Simulation summary

[r²SCAN+SOC] monoclinic Ga5AlAs5Sb (No. 8), Bi-on-Sb substitution (Bi_Sb), 1/4 substitution (remark: doubtful: it includes the strain energy of another functional's geometry): energy of substitution = 0.72 eV
[DFT-PBEsol] rhombohedral Co3Cu4 (11-20) (No. 160), 5.0 Å thin film: D(E) averaged from about 0.2 eV below to about 0.2 eV above EF = 0.788 states/eV per atom, spin polarization near the Fermi level = -51.02 %, highest spin moment of any atom = 1.839 μ_B
[TM] rhombohedral In3Se2 (10-11) (No. 166), 10.5 Å thin film: WF = 4.34 eV
[rVV10] BiSbSeTe2 (Cm): bulk elastic modulus = 35 GPa
[optB88-vdW] XA-type Fe2CoSi (1 1 0), 7.8 Å thin film (remark: doubtful: it includes the strain energy of another functional's geometry): γ_surf = 2.47 J/m^2
[DFT-r2SCAN] TiSi3O8 (C2): calculated widest band gap in the vicinity of the Fermi level = 5.068 eV, calculated HOMO-LUMO gap = 5.068 eV
[DFT (LDA)] tetragonal CuGaAl (1 0 1) (No. 129), 9.9 Å thin film: D(E) averaged from about 0.2 eV below to about 0.2 eV above EF = 0.450 states/eV per atom
[DFT-PBEsol] cubic Au3In (No. 221), neutral Au self-interstitial (Au_i), gold-rich, 32 atoms/cell (remark: doubtful): E_form = 1.84 eV
[r²SCAN+D3(BJ)] cubic V6RuPd (No. 200), neutral vanadium on the Ru site, supercell size: 32 atoms: D(E) averaged from about 0.4 eV below to about 0.4 eV above EF = 0.905 states/eV per atom
[DFT-PBEsol] SrAl2Ge2 (Fmmm): atomic volume = 21.4 Å^3/atom
[MACE-MPA-0 (machine-learned potential)] MnP-type molybdenum monoarsenide: bulk elastic modulus = 195 GPa
[DFT-HSE06] tetragonal Ti3Mo2Pt (No. 123), neutral H interstitial defect (H_i), relative to the pure elements, supercell of 24 atoms (remark: doubtful: it includes the strain energy of another functional's geometry): E_form = -0.57 eV